Calculated properties

| Formula | Symmetry | System | Theory | Remark | Lowest stable charge [e] |
|---|---|---|---|---|---|
| monoclinic hafnia | - | Y–S complex (Y_Hf–S_O) | HSE06 | a level of S_O–Y_Hf may be missing; shallow levels aren't counted | -1 |
| α-aluminum oxide | - | native O interstitial | HSE06 | shallow levels aren't counted | -2 |
| HfSiO4 | I41/amd | Si on Hf's site next to a vacancy of Hf | HSE06 | Si_Hf–v_Hf(-4) may not be converged; shallow levels aren't counted | -4 |
| β-silicon nitride | - | Mg–Hf complex (Mg_Si–Hf_Si) | HSE06 | shallow levels aren't counted | -2 |